First-principles data

Crystal & Symmetry & Theory & Shear modulus [GPa] & Young's modulus [GPa] \\
\hline
V$_{12}$Ag$_{11}$O$_{36}$ & No. 8 & r²SCAN & 15 & 43 \\
ScCu4Al & F-43m & LDA & 70 & 181 \\